Q: What does PET-OMat-S (machine-learned potential) give for PrIrSi (space group P4/nmm)?
A: The Voigt–Reuss–Hill shear modulus is 62.21 GPa, the VRH-averaged elastic modulus E is 144.1 GPa, the C11 is 210.0 GPa, the C12 is 61.01 GPa, the C13 is 32.40 GPa and the C33 is 67.40 GPa.

Q: What does DFT (LDA) give for MnSiAl2 (space group No. 139) (remark: doubtful)?
A: The Voigt–Reuss–Hill shear modulus is 58.88 GPa, the VRH-averaged elastic modulus E is 150.9 GPa, the C11 is 184.1 GPa, the C12 is 120.6 GPa, the C13 is 45.06 GPa and the C33 is 245.4 GPa.

Q: What does PET-OMat-S (machine-learned potential) give for AlW2HfC2 (space group No. 194)?
A: The Voigt–Reuss–Hill shear modulus is 134.1 GPa, the VRH-averaged elastic modulus E is 336.5 GPa, the C11 is 384.2 GPa, the C12 is 143.7 GPa, the C13 is 158.9 GPa and the C33 is 364.4 GPa.

Task: estimate the DFT-PBEsol result for K2Li2HfTe4 (space group C2/m).
Answer: Voigt–Reuss–Hill shear modulus 15.72 GPa, VRH-averaged elastic modulus E 39.31 GPa, Poisson's ratio νH in the Hill approximation 0.250, longitudinal sound speed in the polycrystalline material 3.079 km s⁻¹ and transverse sound velocity vt of the polycrystalline aggregate 1.778 km s⁻¹

Q: What does PET-OMat-S (machine-learned potential) give for AlGeP (space group No. 156)?
A: The Voigt–Reuss–Hill shear modulus is 46.25 GPa, the VRH-averaged elastic modulus E is 114.3 GPa, the C11 is 141.2 GPa, the C12 is 43.03 GPa, the C13 is 32.44 GPa and the C33 is 152.0 GPa.

Q: What does SevenNet-l3i5 (machine-learned potential) give for Ni3PdZr2HfAs4 (space group No. 6)?
A: The Voigt–Reuss–Hill shear modulus is 42.76 GPa, the VRH-averaged elastic modulus E is 115.6 GPa, the Poisson's ratio νH in the Hill approximation is 0.352, the longitudinal sound speed in the polycrystalline material is 4.705 km s⁻¹, the transverse sound velocity vt of the polycrystalline aggregate is 2.247 km s⁻¹ and the Debye characteristic temperature from elastic data is 293.7 K.

Task: estimate the MACE-MPA-0 (machine-learned potential) result for Ni2PdSc3 (space group No. 123).
Answer: Voigt–Reuss–Hill shear modulus 42.57 GPa, VRH-averaged elastic modulus E 112.8 GPa, C11 168.0 GPa, C12 73.41 GPa, C13 78.56 GPa and C33 167.4 GPa

Q: What does DFT-PBEsol give for B2PSb (space group No. 160)?
A: The Voigt–Reuss–Hill shear modulus is 106.6 GPa, the VRH-averaged elastic modulus E is 250.6 GPa, the C11 is 274.5 GPa, the C12 is 59.24 GPa and the C13 is 42.84 GPa.